Computed values

| Compound | System | Functional | Remark | Closest O(ads)–Mo(surf) contact [Å] | Closest C(ads)–Mo(surf) contact [Å] | Adsorbate O–C bond length [Å] | Adsorbate O–H bond length [Å] |
|---|---|---|---|---|---|---|---|
| COOH on the (321) surface of molybdenum precovered with 10.8 fluorine atoms per nm² | 1.11 nm² of surface per periodic cell | rev-vdW-DF2 | the layer rearranges into a higher form than its reference, and a lower one may exist | 2.19 | 2.12 | 1.32 | 0.99 |